DFT results

rev-vdW-DF2 predicts that the (100) face of SnSe3 [P2_1/m] (11.2 Å thin film) (remark: doubtful: it includes the strain energy of another functional's geometry) has a surface energy of 0.30 J/m².
r2SCAN+rVV10 predicts that the (100) face of LaNiGeN [P4/nmm] (3.8 Å thin film) has a surface energy of 1.38 J/m².